With DFT-HSE06, we obtain for a neutral Pt-on-Fe antisite (next to 12 Fe and 2 Pt) in Fe8Pt [I4/mmm] (27-atom cell) a density of electronic states g(E) within roughly 0.4 eV on either side of the Fermi level of 0.399 states/eV per atom, a spin polarisation in the vicinity of the Fermi level of -41.00 %, a net spin magnetisation per cell of 70.51 μB and a largest local spin magnetic moment μ_spin of 3.275 μB.

Calculations on a neutral Au antisite on the Ag site in orthorhombic Ag2Au6Ge [Cmmm] (27-atom cell) with DFT-r2SCAN (remark: doubtful: the cells may differ in a second way, such as a distortion that only some of them made, so their differences needn't come from the stated change) yield a density of electronic states g(E) within roughly 0.4 eV on either side of the Fermi level of 0.284 states/eV per atom.